When Zn_Si close to the interface of the a-SiO<sub>2</sub>/a-InGaZnO<sub>4</sub> heterostructure, model no. 2 (within a-SiO<sub>2</sub>, 1.6 Å beyond interface 2, first shell of 4 O) is calculated with r2SCAN (remark: one site in one model; shallow levels aren't counted; includes a wider rearrangement of the stack), the equilibrium trap charge state with E<sub>F</sub> at E<sub>v</sub> of a-InGaZnO<sub>4</sub> is 1 e and the most stable charge state when E<sub>F</sub> lies at the CBM of a-InGaZnO<sub>4</sub> is -2 e. When interstitial O near the interface of amorphous HfO2 on amorphous InGaZnO4 (0.0 Å into the amorphous HfO2 from interface 1, bonded to 2 O at charge +2, bonded to 1 Ga + 1 Hf + 1 Zn at charge -2) is calculated with r2SCAN (remark: one site in one model; shallow levels aren't counted; includes a wider rearrangement of the stack; the defect moves or rebonds away from this site; its depth differs with its charge), the equilibrium trap charge state with E<sub>F</sub> at E<sub>v</sub> of a-InGaZnO<sub>4</sub> is 1 e and the most stable charge state when E<sub>F</sub> lies at the CBM of a-InGaZnO<sub>4</sub> is -2 e.